First-principles data

r²SCAN+rVV10 predicts that the reaction C6H9* + H2O → hexyne + OH* at a full inhibitor layer of 3-hexyne (bound by hexyne → C6H9* + ½ H2; 3.4 per nm²) on clean W(110) surface (simulation cell cross-section 1.48 nm²) has a q_Bader of the reacting O atom at the transition state of -1.20 e and a q_Bader of the reacting H atom at the transition state of 0.46 e. r²SCAN+rVV10 gives the reaction [C4H9O3P]* + Ru(tmm)(CO)3 → [C4H9O3P]Ru(tmm)(CO)2* + CO (Ru(tmm)(CO)3 = tricarbonyl(trimethylenemethane)ruthenium) at a full inhibitor layer of butylphosphonic acid (bound by BuPO3H2 → PC4H10O3* + H*; 3.8 per nm²) on bare TiSi2(001) in the C54 phase (simulation cell cross-section 1.57 nm²) (remark: the slab has a lower form) a q_Bader of the reacting O atom at the transition state of -1.53 e, a q_Bader of the reacting Ru atom at the transition state of 0.85 e and a q_Bader of the reacting C atom at the transition state of 1.18 e. r²SCAN+rVV10 predicts that the reaction O-H* + Sn(NMe2)4 → O-Sn(NMe2)3* + HNMe2 (first ligand exchange) on hydroxylated rutile SnO2(110), with 4.7 terminal OH and 4.7 bridging OH per nm² (1.29 nm² cell) (remark: sensitive to the slab's thickness) has a Bader charge of reacting O (TS) of -1.29 e, a Bader charge of reacting H (TS) of 0.62 e, a Bader charge of reacting Sn (TS) of 2.13 e and a Bader charge of reacting N (TS) of -1.19 e. r²SCAN+rVV10 gives the reaction [CH3O3S]* + Mo(CO)6 → [CH3O3S]Mo(CO)5* + CO at a full inhibitor layer of methanesulfonic acid (bound by MeSO3H + OH* → CH3SO3* + H2O; 3.4 per nm²), less one molecule per cell, on non-crystalline SiO2 with 4.1 surface OH groups per square nanometer (simulation cell cross-section 1.45 nm²) (remark: one patch of a glass that a learned potential made; the slab has a lower form) a q_Bader of the reacting O atom at the transition state of -1.39 e, a q_Bader of the reacting Mo atom at the transition state of 1.43 e and a q_Bader of the reacting C atom at the transition state of 1.18 e. r²SCAN+rVV10 gives the reaction O-[C3H9Si]* + MoO2Cl2 → O-MoO2Cl* + [C3H9Si]Cl at a full inhibitor layer of hexamethyldisilazane (bound by SiMe3(NHSiMe3) + H* → SiC3H9* + SiC3H11N; 2.7 per nm²), less one molecule per cell, on non-crystalline Al2O3 with 7.2 surface OH groups per square nanometer (simulation cell cross-section 1.11 nm²) (remark: one patch of a glass that a learned potential made; the slab has a lower form) a q_Bader of the reacting O atom at the transition state of -1.38 e, a q_Bader of the reacting Si atom at the transition state of 2.91 e, a q_Bader of the reacting Mo atom at the transition state of 2.60 e and a q_Bader of the reacting Cl atom at the transition state of -0.66 e. r²SCAN+rVV10 predicts that the reaction O-H* + HfCp(NMe2)3 → O-Hf(C5H5)(NMe2)2* + HNMe2 (HfCp(NMe2)3 = (cyclopentadienyl)tris(dimethylamido)hafnium) at a full inhibitor layer of aniline (bound by aniline + OH* → C6H6N* + H2O; 4.2 per nm²) on non-crystalline HfO2 with 6.7 surface OH groups per square nanometer (simulation cell cross-section 1.19 nm²) (remark: a surface atom is drawn up, over an unknown barrier; an unconfirmed saddle; one patch of a glass that a learned potential made) has a q_Bader of the reacting O atom at the transition state of -1.24 e, a q_Bader of the reacting H atom at the transition state of 0.45 e, a q_Bader of the reacting Hf atom at the transition state of 2.38 e and a q_Bader of the reacting N atom at the transition state of -1.18 e. r²SCAN+rVV10 predicts that the etch step *PtO + *O → PtO2(g) (the Pt is an adatom, and takes O from the terrace) on O-covered Pt(111) (8.4 O atoms per nm² on the terrace) (1.07 nm^2 surface supercell) (remark: the saddle may be that of another motion) has a q_Bader(O, reacting atom) at the TS of -0.69 e. r²SCAN+rVV10 predicts that the reaction RuO4 → RuO3* + O* at a full inhibitor layer of trimethoxy(propyl)silane (bound by Si(nPr)(OMe)3 → SiC6H15O3* + ½ H2; 1.9 per nm²), less one molecule per cell, on clean Ru(0001) surface (simulation cell cross-section 1.57 nm²) (remark: an unconfirmed saddle) has a q_Bader of the reacting O atom at the transition state of -0.98 e.